formula	theory	remark	thermodynamic threshold energy at 0 K [eV]
gas-phase dissociative ionization e⁻ + GaMe(nPr) → GaMe⁺ + nPr + 2 e⁻	PBE0-D3(BJ)//ωB97X-D3(BJ)	not checked against measurements	8.97
the gas-phase dissociative ionization e⁻ + Si(OH)2(OEt) → Si(OH)2 + OEt⁺ (rearranged) + 2 e⁻	PBE0-D3(BJ)//ωB97X-D3(BJ)	not checked against measurements	9.19
the gas-phase ion-pair formation e⁻ + SeH(OEt) → Se(OEt)⁺ + H⁻ + e⁻	CCSD(T)//ωB97X-D3(BJ)	not checked against measurements	10.83
gas-phase dissociative electron attachment e⁻ + AlCl2(StBu) → AlCl(StBu) + Cl⁻	B2GP-PLYP-D3(BJ)//ωB97X-D3(BJ)	not checked against measurements	1.42